[hybrid DFT (HSE06)] O-site N near the a-HfO2/a-InGaZn4O7 interface, site in the amorphous HfO2 film, 0.7 Å off interface 2, CN = 3 (Hf) (remark: one site in one model; one charge is only metastable; the defect moves or rebonds away from this site; includes a wider rearrangement of the stack; not converged with the cell's size; its depth differs with its charge; this method missed its lab check): ε(+4/+3) − E_VBM, a-InGaZn4O7 = 2.83 eV, (+4/+3) charge transition level below the CBM of amorphous InGaZn4O7 = -0.36 eV, ε(+4/+3) − E_VBM, a-HfO2 = 2.83 eV, (+4/+3) charge transition level below the CBM of amorphous HfO2 = 2.72 eV